Crystal  Case  Theory  Remark  E_f per adsorbate at 8.8 nm⁻² (average, referenced to I2(g)) [eV]
I-covered C54-TiSi2(111) surface with Si termination (atomic I adlayer)  slab cell with a surface area of 1.36 nm²  r2SCAN+rVV10//rev-vdW-DF2  not checked against measurements; the surface itself rearranges; at best metastable in rev-vdW-DF2  -0.94